Calculated properties

| Crystal | Symmetry | Theory | Remark | E_form [eV per atom] | observed |
|---|---|---|---|---|---|
| barium iron sulfide BaFe2S3 | Cmcm | PBE | doubtful | -1.01 | - |
| epsilon-cobalt monosilicide | - | rSCAN | doubtful: it includes the strain energy of another functional's geometry | -0.47 | formation enthalpy -100 kJ/mol (298 K) |